Computed values

YLaAsSb in #160, neutral Sb monovacancy, 28 atoms per supercell, pure elements as reference
functional: r²SCAN
formation energy: 3.21 eV

Tl3AsSe3 in #160, neutral Se self-interstitial, 28 atoms per supercell, pure elements as reference
functional: MACE-MPA-0 (machine-learned potential)
formation energy: 0.58 eV

Sn3Ag12Mg in #123, neutral Ag monovacancy (site 1 of 5), 32 atoms per supercell, pure elements as reference
functional: GGA-PBEsol
formation energy: 1.20 eV

Rh5In7 in I4mm, neutral In vacancy (site 2 of 3), 36-atom cell, Rh-rich
functional: GGA-PBEsol
formation energy: 1.92 eV

Cd5MgSe2Te4 in #156, neutral Se monovacancy (site 1 of 2), 36 atoms per supercell, pure elements as reference
functional: GGA-PBEsol
formation energy: 2.83 eV

Sc2Ba3O7 in #139, neutral Li interstitial, 60 atoms per supercell, pure elements as reference
functional: r²SCAN+SOC
remark: doubtful: a missing or small moment may come from starting with too little spin, or none
formation energy: -2.43 eV

Sc5CSe4 in #87, neutral Sc self-interstitial, 30 atoms per supercell, pure elements as reference
functional: BEEF-vdW
remark: doubtful: it includes the strain energy of another functional's geometry
formation energy: 3.69 eV

Rh2Ni2AsP in P4mm, neutral Rh-on-As antisite, 24-atom cell, from the pure elements
functional: PET-OMat-S (machine-learned potential)
formation energy: 2.94 eV